Formula, Case, Functional, Remark, Bader charge of Rh (at the transition state of migration) [e], Net spin moment (at the transition state of migration) [μB], Distance from Rh to its nearest atom (at the transition state of migration) [Å], Strain energy of the glass (at the transition state of migration) [eV]
Rh_i in amorphous ZrSiO4, "net charge 0, mean of the cells", r2SCAN meta-GGA, a learned potential made the glass, 0.30, 1, 2.28, 0.58